N on O's site in amorphous In-Ga-Zn oxide (In:Ga:Zn = 2:1:3), at an O site originally bonded to Zn at 1.85 Å, Zn at 2.10 Å, In at 2.15 Å, Fermi level at the conduction band minimum, against ½N2 and ½O2 by DFT-HSE06 (remark: a learned potential made the glass; not checked against measurements, and a related check on crystals missed; one site in one model) => formation energy of the defect in the +1 charge state 4.86 eV, formation energy of the defect in the -1 charge state 3.85 eV